Calculated properties

* N on O's site in a stack of monoclinic HfO2(010) between TiN(001) electrodes with 3.7 more O per nm², 7.3 Å from the electrode's outer plane at interface 1, in the monoclinic HfO2, at a site bonded to 3 Hf, 9.4×10¹³ per cm²: HSE (remark: one site in one model) charge state q(EF = EF,electrode) -1 e, Bader electron transfer from the defect to the electrode -0.44, shortest bond length of the N atom, to Hf 1.980 Å, Bader partial charge of N -1.72 e